{"formula": "hexagonal NiSb(101̄1)/cubic ZnSe(100)", "xc": "r2SCAN+rVV10 with HSE06 band edges", "remark": "this method failed a lab check: a barrier's change between two metals on one substrate", "Schottky barrier height for electrons [eV]": 1.25, "Schottky barrier height for holes [eV]": 1.09}
{"formula": "cubic SrF₂(110) grown on orthorhombic antiperovskite Sr₃SiO(100)", "xc": "r2SCAN+rVV10 with HSE06 band edges", "valence-band edge of SrF₂ above that of Sr₃SiO [eV]": -7.74, "conduction-band edge of SrF₂ above that of Sr₃SiO [eV]": 0.646}
{"formula": "InGaAs (In fraction 0.5625)/In₀.₁₈₇₅Al₀.₈₁₂₅As₀.₆₈₇₅Sb₀.₃₁₂₅ interface (substrate: InP(001))", "xc": "HSE06 + spin-orbit coupling", "conduction-band edge of In₀.₁₈₇₅Al₀.₈₁₂₅As₀.₆₈₇₅Sb₀.₃₁₂₅ above that of In₀.₅₆₂₅Ga₀.₄₃₇₅As [eV]": 0.957, "valence-band edge of In₀.₅₆₂₅Ga₀.₄₃₇₅As above that of In₀.₁₈₇₅Al₀.₈₁₂₅As₀.₆₈₇₅Sb₀.₃₁₂₅ [eV]": 0.0641, "calculated energy gap of In₀.₅₆₂₅Ga₀.₄₃₇₅As [eV]": 0.601, "calculated energy gap of In₀.₁₈₇₅Al₀.₈₁₂₅As₀.₆₈₇₅Sb₀.₃₁₂₅ [eV]": 1.62}
{"formula": "trigonal MgBr₂(0001) grown on zircon-type HfSiO₄(100)", "xc": "r2SCAN+rVV10 with HSE06 band edges", "valence-band edge of MgBr₂ above that of HfSiO₄ [eV]": 1.12, "conduction-band edge of MgBr₂ above that of HfSiO₄ [eV]": -0.707}
{"formula": "PbI2 on MoO3", "xc": "r2SCAN+rVV10 with HSE06 band edges", "remark": "unreliable, as it has next to no gap", "conduction-band edge of PbI₂ above that of MoO₃ [eV]": 1.89}
{"formula": "K₀.₅Ag₀.₅TaO₃/AgTaO₃ interface (substrate: K₀.₅Ag₀.₅TaO₃(001))", "xc": "a dielectric-dependent hybrid + spin-orbit coupling", "valence-band edge of K₀.₅Ag₀.₅TaO₃ above that of AgTaO₃ [eV]": -0.358, "calculated energy gap of K₀.₅Ag₀.₅TaO₃ [eV]": 3.58, "calculated energy gap of AgTaO₃ [eV]": 3.28}
{"formula": "R-3c Al2O3(0001) on P-3m1 Er2O2Se(0001)", "xc": "r2SCAN+rVV10", "ideal work of separation (W_sep) [J/m2]": 1.24, "shortest nearest-neighbor distance across the interface [Å]": 1.80, "dipole potential step across the interface [eV]": 0.265}
{"formula": "orthorhombic K₂S₃(010) with a tetragonal WO₃(001) overlayer", "xc": "r2SCAN+rVV10", "ideal work of separation (W_sep) [J/m2]": 0.584, "shortest nearest-neighbor distance across the interface [Å]": 2.68, "dipole potential step across the interface [eV]": 3.61}
{"formula": "cubic Nb₃Pt(100)/hexagonal AlN(101̄0), fit 2", "xc": "r2SCAN+rVV10 with HSE06 band edges", "remark": "this method failed a lab check: a barrier's change between two metals on one substrate", "Schottky barrier height for electrons [eV]": 2.58, "Schottky barrier height for holes [eV]": 3.07}
{"formula": "BaCuAlSi₂S₇", "sg": "P6₁, No. 169", "xc": "DFT-r2SCAN", "net spin moment [μ_B/atom]": 0.0}
{"formula": "P42/mnm SnO2(100) on Pmn21 Cu3AsS4(110)", "xc": "r2SCAN+rVV10 with HSE06 band edges", "valence-band edge of SnO₂ above that of Cu₃AsS₄ [eV]": -3.15, "conduction-band edge of SnO₂ above that of Cu₃AsS₄ [eV]": -1.27}
{"formula": "cubic ZrO₂(111) with a cubic RuAl(111) overlayer", "xc": "r2SCAN+rVV10", "remark": "this method failed a lab check: work of separation", "ideal work of separation (W_sep) [J/m2]": 1.85}
{"formula": "Pbam Y4C5(100) on R-3m Cs2O(0001)", "xc": "r2SCAN+rVV10", "shortest nearest-neighbor distance across the interface [Å]": 3.38, "dipole potential step across the interface [eV]": 1.87}
{"formula": "rhombohedral Al₂O₃(0001) with a rhombohedral NaBiO₃(0001) overlayer", "xc": "r2SCAN+rVV10", "ideal work of separation (W_sep) [J/m2]": 1.28, "shortest nearest-neighbor distance across the interface [Å]": 1.92, "dipole potential step across the interface [eV]": -2.43}
{"formula": "Hf3Si2 on BAs(001)", "xc": "DFT-r2SCAN", "interfacial energy σ [J/m2]": 0.484}
{"formula": "LuIr3Ga2", "sg": "P6/mmm", "case": "(20-21) surface", "xc": "DFT-PBEsol", "vacuum work function [eV]": 4.6}
{"formula": "cubic TiC(100)/monoclinic Y₂MoO₆(110)", "xc": "r2SCAN+rVV10 with HSE06 band edges", "remark": "this method failed a lab check: a barrier's change between two metals on one substrate", "Schottky barrier height for electrons [eV]": 1.28, "Schottky barrier height for holes [eV]": 2.05}
{"formula": "tetragonal Hf₃Si₂(100)/cubic ZnS(110)", "xc": "r2SCAN+rVV10 with HSE06 band edges", "remark": "this method failed a lab check: a barrier's change between two metals on one substrate", "Schottky barrier height for electrons [eV]": 1.35, "Schottky barrier height for holes [eV]": 2.05}
{"formula": "hexagonal CdS(101̄0) with a tetragonal BaMoO₄(101) overlayer", "xc": "r2SCAN+rVV10", "ideal work of separation (W_sep) [J/m2]": 0.571, "shortest nearest-neighbor distance across the interface [Å]": 2.26, "dipole potential step across the interface [eV]": -1.91}
{"formula": "tetragonal Ta₂Si(101)/monoclinic HfO₂(111)", "xc": "r2SCAN+rVV10 with HSE06 band edges", "remark": "this method failed a lab check: a barrier's change between two metals on one substrate", "Schottky barrier height for electrons [eV]": 1.41, "Schottky barrier height for holes [eV]": 4.26}
{"formula": "Zn₅Si₂O₈(O₂)", "sg": "P4₂/ncm, No. 138", "xc": "TASK", "calculated offset of the lowest direct gap above the band gap from the TASK meta-GGA [eV]": 0.22}
{"formula": "Hg3AlTe3Br3", "sg": "R3", "xc": "r2SCAN+rVV10", "net spin moment [μ_B/atom]": 0.0}
{"formula": "orthorhombic MoO₃(100) with a tetragonal CoSn₂(110) overlayer", "xc": "r2SCAN+rVV10", "shortest nearest-neighbor distance across the interface [Å]": 1.89, "dipole potential step across the interface [eV]": -2.15}
{"formula": "ZnGa₂GeP₄", "sg": "P4̄2m, No. 111", "case": "(101) surface plane", "xc": "DFT-r2SCAN", "specific surface energy [J/m2]": 1.1}
{"formula": "MgZnO (Mg fraction 0.1875)/ZnO interface (substrate: ZnO(0001))", "xc": "HSE06 + spin-orbit coupling", "remark": "this method failed a lab check: barrier for holes", "valence-band edge of Mg₀.₁₈₇₅Zn₀.₈₁₂₅O above that of ZnO [eV]": -0.117}
{"formula": "ML SnSe supported on NiAl(110)", "xc": "r2SCAN+rVV10", "rigid work of separation [J/m2]": 1.09, "interface distance d [Å]": 2.52, "work function Φ of the contact [eV]": 4.89, "ΔE_vac on adding the sheet [eV]": -0.543}
{"formula": "orthorhombic SrHfO₃(001) with a cubic FeCo(110) overlayer", "xc": "r2SCAN+rVV10", "shortest nearest-neighbor distance across the interface [Å]": 2.07, "dipole potential step across the interface [eV]": 2.18}
{"formula": "Sr₂BeSi₂O₇", "sg": "P4̄2₁m, No. 113", "xc": "PBE0", "DFT-PBE0 energy gap Eg [eV]": 7.55}
{"formula": "cubic CaO(100) grown on tetragonal BaZrN₂(001)", "xc": "r2SCAN+rVV10 with HSE06 band edges", "valence-band edge of CaO above that of BaZrN₂ [eV]": -1.90, "conduction-band edge of CaO above that of BaZrN₂ [eV]": 1.42}
{"formula": "In0.5Al0.125Ga0.375As/In0.4375Al0.5625As0.9375Sb0.0625 on InP(001)", "xc": "HSE06 + spin-orbit coupling", "conduction-band edge of In₀.₄₃₇₅Al₀.₅₆₂₅As₀.₉₃₇₅Sb₀.₀₆₂₅ above that of In₀.₅Al₀.₁₂₅Ga₀.₃₇₅As [eV]": 0.446, "valence-band edge of In₀.₅Al₀.₁₂₅Ga₀.₃₇₅As above that of In₀.₄₃₇₅Al₀.₅₆₂₅As₀.₉₃₇₅Sb₀.₀₆₂₅ [eV]": 0.103, "calculated energy gap of In₀.₅Al₀.₁₂₅Ga₀.₃₇₅As [eV]": 0.825, "calculated energy gap of In₀.₄₃₇₅Al₀.₅₆₂₅As₀.₉₃₇₅Sb₀.₀₆₂₅ [eV]": 1.37}
{"formula": "tetragonal TiSb₂(110) with a fcc Au(100) overlayer", "xc": "r2SCAN+rVV10", "ideal work of separation (W_sep) [J/m2]": 2.24, "shortest nearest-neighbor distance across the interface [Å]": 2.59, "ΔΦ (Au relative to TiSb₂) [eV]": 0.376}
{"formula": "tetragonal BAsO₄(100) with a rock-salt NaI(100) overlayer", "xc": "r2SCAN+rVV10", "ideal work of separation (W_sep) [J/m2]": 0.210, "shortest nearest-neighbor distance across the interface [Å]": 2.47, "dipole potential step across the interface [eV]": 0.447}